Simulation summary

rhombohedral V$_{2}$ZnN in #166, in the unit cell of Ti$_{2}$ZnN | r2SCAN | phonon-limited basal-plane resistivity at room temperature: 45.68 μΩ cm | phonon-limited resistivity along the c axis at room temperature: 32.39 μΩ cm | λ$_{ep}$: 0.535 | electron mean free path at room temperature: 3.271 nm
In4S2TeSe3 in P1 | r2SCANh (remark: doubtful: it includes the strain energy of another functional's geometry) | energy relative to the composition-weighted average of In$_{2}$STe$_{2}$ and In$_{2}$SSe$_{2}$ in their Imm2 forms: 5.528 meV atom⁻¹
triclinic CuHg$_{2}$As$_{2}$O$_{8}$ in #2 | PBEsol (remark: doubtful: two programs disagree under PBEsol) | average volume per atom: 14.6 A^3/atom
BeZn3Se4 in P-43m | MACE-MPA-0+D3(BJ) (machine-learned potential) | average volume per atom: 21.2 A^3/atom
rhombohedral Ga$_{2}$Al$_{3}$As$_{4}$N in #160 | LDA | computed energy band gap: 0.00 eV
monoclinic In$_{2}$Al$_{4}$Se$_{3}$S$_{3}$ in #8 | LDA (remark: doubtful: it includes the strain energy of another functional's geometry) | energy relative to the composition-weighted average of InAl$_{2}$S$_{3}$ and InAl$_{2}$Se$_{3}$ in their C2/m forms: -4.983 meV atom⁻¹
cubic BaWF$_{6}$ in #225 | PBEsol | Hill shear modulus: 14.41 GPa | modulus of elasticity (Hill average): 39.07 GPa | elastic tensor component C$_{11}$: 114.0 GPa | elastic tensor component C$_{12}$: 10.55 GPa | elastic tensor component C$_{44}$: 3.71 GPa | Poisson's ratio from the Hill-averaged bulk and shear moduli: 0.355
trigonal Hf$_{2}$Zr$_{2}$S$_{3}$Se$_{5}$ in #156, +3% (0001) biaxial strain | r2SCAN+D3(BJ) | lattice parameter a: 3.835 Å | cell parameter along the c axis: 23.93 Å | ρ$_{calc}$: 5.613 g/cc | mean nearest-neighbour distance: 2.640 Å | minimum distance from Hf to its nearest neighbors: 2.574 Å | longest Hf–neighbour distance in the first coordination sphere: 2.699 Å
TaAgAl in Imma | EAM (force field) (remark: without LO-TO splitting) | highest-frequency Γ mode without LO–TO splitting: 417 cm-1
monoclinic AgAsO$_{3}$ in #12 | BEEF-vdW | average electron effective mass: 0.23 m_e
orthorhombic SiGe in #38, [100]–[001] shear strain: +4.5% | GFN1-xTB (tight binding) | min. optical phonon freq. at Γ (imag. as negative): 60.40 cm-1
tetragonal Nb$_{3}$MoRu$_{2}$ in #123 | PBEsol (remark: doubtful) | D(E) averaged from about 0.2 eV below to about 0.2 eV above E$_{F}$: 0.773 states/eV per atom
rhombohedral AlB in #166 | PBEsol | average volume per atom: 10.6 A^3/atom
tetragonal Sc$_{2}$HfCu in #123, -1% [001] uniaxial strain | MACE-MPA-0 (machine-learned potential) | average volume per atom: 19.9 A^3/atom
chalcopyrite MgSiN$_{2}$, under an applied pressure of 10 GPa | evGW0@PBEsol | computed energy band gap: 5.06 eV [measured: MgSiN2 (Pna21) at ambient pressure: band gap = 5.6 eV (X-ray emission and absorption)]
wurtzite ZnS in #186, under an applied pressure of 6 GPa | r2SCAN | mean κ$_{lat}$ (T = 300 K): 44.04 W/(m·K) | phonon thermal conductivity κ$_{ph}$ in the plane normal to c at room temperature: 43.98 W/(m·K) | κ$_{L}$,c(300 K): 44.17 W/(m·K) | orientation-averaged phonon thermal conductivity at room temperature for isotopically pure material: 51.92 W/(m·K) [measured: ZnS (cubic, F-43m) at ambient pressure: thermal conductivity = 26.6 W/(m K) (single crystal, 298 K); ZnS (phase not stated) at ambient pressure: thermal conductivity = 27 W/(m K) (grade ZnS(m)); ZnS (wurtzite, P63mc) at ambient pressure: thermal conductivity = 27 W/(m K) (in the basal plane)]